DFT results

[r²SCAN] CsNbB2O6 (Cm): bulk modulus B0 = 86 GPa
[GGA-PBEsol] CaMg3Pd2 (P6/mmm): theoretical density = 4.41 g/cm3, DOS(EF) = 0.46 per eV per atom
[HSE] SrCu2O2 (I41/amd): calculated minimum direct band gap = 3.23 eV, theoretical density = 5.54 g/cm3, E_hull (compound itself excluded from the hull) = -8 meV atom⁻¹ [experimental value: band gap = 3.3 eV (tetragonal, direct), density = 5.54 g/cm³ (single crystal, X-ray density, X-ray diffraction)]
[r²SCAN] CsGaF4 (P4/mmm): high-frequency dielectric constant = 2.27, frequency of the lowest Γ-point optical mode = 64 cm-1, highest phonon frequency at Γ with the non-analytical term correction = 634 cm-1
[r²SCAN] Cr2Ti2CN3 (P4/mmm): formation energy = -1.15 eV per atom
[rev-vdW-DF2] PbSe2 (I4/mcm): calculated electronic band gap = 0.00 eV
[r²SCAN] BaHgGe (P-6m2): planar-surface αs = 53 %, −ε1/ε2 at 633 nm = 0.38, reflectance R at λ = 633 nm = 55 %, daylight transmittance at a film thickness of 10 nm = 41 %
[Boltzmann equation in PET-OMat, on a structure that the potential relaxed and DFT didn't] TbCuTe2 (P2_1/c), temperature: 300: direction-averaged lattice thermal conductivity at 300 K from the phonon BTE with a machine-learning interatomic potential = 0.95 W/(m·K), κL along the highest-κL direction (BTE, MLIP, 300 K) = 1.25 W/(m·K), LTC in the most thermally resistive direction at 300 K from the phonon Boltzmann equation with MLIP force constants = 0.72 W/(m·K), κL anisotropy (max/min) at 300 K from the phonon BTE with an ML potential = 1.73, isotopically pure mean κL at 300 K (MLIP, BTE) = 0.95 W/(m·K), mean frequency-normalised phonon linewidth at 300 K from MLIP-based Boltzmann transport = 4.5 %
[r²SCAN] Na7Pd3As2 (P-3m1): magnetization M = 0.00 μB per atom
[r²SCAN] Li4Cu2NiO5 (C2/m): cell volume per atom = 8.8 Å3/atom
[r²SCAN] TlCuHgSe2 (Pnma): calculated electronic band gap = 0.32 eV
[HSE] Ga2Se5 (I4/m): calculated electronic band gap = 2.30 eV
[r2SCAN+rVV10] Si7AsH7 (Pm): me* = 0.33 m0
[r2SCAN+rVV10] RhAu3Sn4 (P2/m): theoretical density = 11.35 g/cm3, E_hull (compound itself excluded from the hull) = 11 meV atom⁻¹, atomisation energy per atom = 4.12 eV per atom, DOS(EF) = 0.40 per eV per atom
[DD-r2SCANH with spin-orbit coupling] CdSc2Se4 (Fd-3m): bandgap difference (lowest direct − fundamental, DD-r2SCANH) = 0.00 eV
[r²SCAN] NbSbO4 (P-1): magnetization M = 0.00 μB per atom
[r²SCAN] Hg3Ge3Si5O17 (C2): cell volume per atom = 16.4 Å3/atom
[r²SCAN] ZnAu2O4 (Fddd): shear modulus = 27 GPa, elastic modulus (E) = 74 GPa
[derived from r2SCAN and from Eliashberg theory (on PBEsol's linear response)] Zr6RuPb2 (P-62m): thermodynamic critical magnetic field at 0 K = 101 mT
[r²SCAN] CaTh2As3 (Immm): intrinsic resistivity at 300 K = 27.1 μΩ·cm
[r²SCAN] LiNbO3-type ZnGeO3 (R3c): conduction-band density of states effective mass = 0.26 m0, lightest principal electron mass = 0.26 m0, effective electron mass mn* in the direction of largest mass = 0.27 m0, vertical energy gap from the conduction band edge to the next band up = 3.79 eV, hole DOS mass = 6.18 m0, effective hole mass mh* along the direction of smallest mass = 2.54 m0
[r2SCAN, from the optical spectrum] Pd8Pt11Zn5 (P4/mmm): Drude plasma energy ħω_p = 3.19 eV
[r²SCAN] YGeH (Cmcm): r2SCAN plasma frequency = 3.47 eV, electrical resistivity of a square nanowire 8 nm wide at 300 K (r2SCAN) = 39.3 μΩ·cm, phonon-limited resistivity at 77 K from the Ziman formula (r2SCAN) = 4.33 μΩ·cm, temperature coefficient of the phonon-limited resistivity at 300 K = 0.407 % per K, r2SCAN Drude scattering time τ at 300 K = 14.0 fs, resistivity anisotropy ρ_max/ρ_min (r2SCAN) = 2.12
[r²SCAN] Al2BP2O8(PO4) (I-4): static dielectric constant = 4.2
[r²SCAN] LiAuGe (F-43m): cell volume per atom = 18.1 Å3/atom
[r²SCAN] Ba2Zn3As2O2 (I4/mmm): cell volume per atom = 19.2 Å3/atom
[r2SCAN+rVV10] BaBrCl (F-43m): magnetization M = 0.00 μB per atom
[r2SCAN+rVV10] Sc(SCN)S (P2_1/m): strongest IR peak position = 1921 cm-1, maximum IR mode intensity = 3377 km/mol per formula unit, summed intensity of all IR-active modes per unit volume = 54.76 km/mol per Å³, fraction of the total IR intensity in the strongest line = 62 %, maximum zone-center phonon frequency without the nonanalytic correction = 1990 cm-1
[r²SCAN] CaGeAs (Cmcm): planar-surface αs = 55 %, −ε1/ε2 at 555 nm = 0.00, reflectance R at λ = 555 nm = 28 %, daylight transmittance at a film thickness of 10 nm = 50 %, difference in reflectivity between polarization directions at a wavelength of 555 nm = 31 points
[r2SCAN+rVV10] Pd2OCl2 (I4_1/amd): theoretical density = 5.08 g/cm3, E_hull (compound itself excluded from the hull) = 40 meV atom⁻¹, atomisation energy per atom = 3.50 eV per atom
[HSE] CsTa(BO3)2 (R-3m): magnetization M = 0.00 μB per atom
[BEEF-vdW] Li2Bi (Cmcm), compare: structure: energy of formation ΔEf at the BEEF-vdW level = -0.421 eV per atom, σ(ΔEf) over the BEEF-vdW ensemble = 0.128 eV per atom, ensemble standard deviation of the energy relative to the lower-energy structure reported in its trial = 9 meV atom⁻¹, ensemble probability of being more stable than the lower-energy structure reported in its trial = 0.0 %